formula & space group & observed & theory & result \\
\hline
stannite Cu2CdSnS4 & I-42m & band gap = 1.37 eV & LMBJ & theoretical lowest direct band-gap energy E$_{dir}$ 0.574 eV \\
Ca1 Hf2 Ir2 & I4/mmm & - & r2SCAN & product of resistivity and electron mean free path along the c direction 12.73 10⁻¹⁶ Ω m² \\